Computed values

compound  symmetry  method  remark  formation energy from the elements [eV atom⁻¹]
tungsten hafnium titanium oxide (WHfTiO6)  P312, #149  RPA@r2SCAN  doubtful: it includes the strain energy of another functional's geometry  -2.77
Cs2N2Se  R-3m, #166  PET-MAD-S 1.6+D3(BJ) (machine-learned potential)  -  -0.83
AlAsPTl  R3m, #160  SCAN+rVV10  -  -0.21
lithium gallium sulfide (LiGaS2)  I-42d, #122  HSE06  -  -1.16
barium lanthanum hafnium oxide (Ba2LaHfO6)  C2/m, #12  r2SCAN  -  -3.22
C2MoSi2Ta3  P3m1, #156  MACE-MPA-0 (machine-learned potential)  -  -0.45
SiGe  Pmma  RPA@r2SCAN  -  0.00
molybdenum tungsten boride (Mo2WB6)  R-3m, #166  r2SCAN+D3(BJ)-ATM+SOC  -  -0.22